First-principles data

Mo(PhEt)2 adsorbed on Mo(321), PhEt: ethylbenzene by RPBE//rev-vdW-DF2 (remark: the same calculation in rev-vdW-DF2 missed its lab check) -> surface binding energy of the adsorbate, E$_b$ (negative if bound) -2.89 eV, formation energy E$_f$ with respect to solid molybdenum and gaseous CH$_4$ and H$_2$ 15.92 eV
Hf(MeCp)2Me(OMe) adsorbed on amorphous SiO2 with 4.1 OH per nm², coverage 0.69 per nm², intact by HSE06-D3//r2SCAN+rVV10 (remark: the same calculation in r2SCAN+rVV10 missed its lab check; one small patch, and a learned potential made the glass; the surface is metastable, as it has a lower form) -> adsorption energy, negative when adsorption is favourable -1.61 eV
Ti(NMe2)4 adsorbed on bare monoclinic ZrO2(-111), undissociated, 0.75 molecules/nm² by rev-vdW-DF2//r2SCAN+rVV10 (remark: not checked against measurements) -> adsorption energy, negative when adsorption is favourable -2.41 eV
Sn(OMe)4 adsorbed on hydroxylated α-Al2O3(0001), with 15.3 bridging OH per nm², undissociated, 0.73 molecules/nm² by HSE06-D3//r2SCAN+rVV10 (remark: not checked against measurements) -> adsorption energy, negative when adsorption is favourable -2.08 eV
SF$_6$/Si(100)-(2×1) with NH$_2$ and H on opposite ends of each dimer and every NH$_2$ on the same side of the row, undissociated, 0.85 molecules/nm² by RPBE-D3//r2SCAN+rVV10 (remark: not checked against measurements; at best metastable, as a reacted form is lower in r2SCAN+rVV10) -> adsorption energy, negative when adsorption is favourable -0.18 eV
Hacac on Ir(111), Hacac: acetylacetone (enol) by RPBE//rev-vdW-DF2 (remark: the same calculation in rev-vdW-DF2 missed its lab check) -> surface binding energy of the adsorbate, E$_b$ (negative if bound) 0.29 eV, formation energy taking CH$_4$(g), H$_2$O(g) and H$_2$(g) as reference states 6.40 eV
CO$_2$ adsorbed on the CO-precovered (8.5 nm⁻²), Al/Ni-terminated NiAl(110) surface, periodic surface cell of 0.94 square nanometres by optB88-vdW//rev-vdW-DF2 (remark: the same calculation in rev-vdW-DF2 missed its lab check on clean surfaces) -> surface binding energy of the adsorbate, E$_b$ (negative if bound) -0.28 eV
W(NtBu)2(NMe2)2 adsorbed on Si0.5Ge0.5(100)-(2×1), with one H on each dimer atom, undissociated, 0.41 molecules/nm² by ωB97M-V//r2SCAN+rVV10 (remark: not checked against measurements; one random arrangement of the alloy) -> adsorption energy, negative when adsorption is favourable -0.88 eV